First-principles data

PBEsol gives the band of the Si-O stretch of O bonded to Ru and Si (one mode per cell) at the reacting site before the step O-Ru(C5H5)* + HCOOH → O-Ru(O2CH)* + CpH (earlier: RuCp2 binds at O-H and loses Cp as CpH) on low-cristobalite SiO₂(101) (single-silanol coverage: 4.9 nm⁻²) (A_cell = 1.6 nm²) an average bond length for the stretching mode of 1.605 Å.